{"compound": "KLiPaSe3", "space_group": "P21/m", "method": "r²SCAN+rVV10", "magnetic moment per atom [Bohr magnetons per atom]": 0.00}
{"compound": "LaCu6Au6", "space_group": "Immm", "method": "DFT-r2SCAN", "mean atomic volume [Å³/atom]": 16.0}
{"compound": "YSc2PtGa3Ge2", "space_group": "Amm2", "method": "DFT-r2SCAN", "principal component of the electric field gradient at the yttrium site [×10²¹ V/m²]": -1.14, "EFG asymmetry parameter η at the Y site": 1, "principal component of the electric field gradient at the scandium site [×10²¹ V/m²]": -0.68, "EFG asymmetry parameter η at the Sc site": 0.16, "modulus of the scandium nuclear quadrupole coupling e²Qq/h [MHz]": 3.59, "frequency of the uppermost Sc NQR line [MHz]": 0.768}
{"compound": "Pb2HgNpO6", "space_group": "R3", "method": "DFT-r2SCAN", "average Bader charge of Pb [e]": 1.43, "average Bader charge of Hg [e]": 1.11, "average Bader charge of Np [e]": 2.74, "average Bader charge of O [e]": -1.12}